Task: estimate the transition-state theory on HSE06-D3(BJ)//r²SCAN+rVV10 result for H2O adsorbed on a full inhibitor layer of iodoethane (bound by EtI → C2H5* + I*; 1.7 per nm²) on amorphous HfO2 film surface with an areal OH density of 6.7/nm² (surface cell area 1.19 nm²) (remark: r2SCAN+rVV10 missed its lab check on layers' densities and losses; one patch of a glass that a learned potential made).
Answer: molecular desorption activation energy from the local Arrhenius slope at 250 °C 0.61 eV, log10 of the molecular desorption rate constant in s⁻¹ at 150 °C 8.9, log10 of the molecular desorption rate constant in s⁻¹ at 250 °C 10.3, log10 of the molecular desorption rate constant in s⁻¹ at 350 °C 11.2 and log10 of the molecular desorption rate constant in s⁻¹ at 450 °C 11.9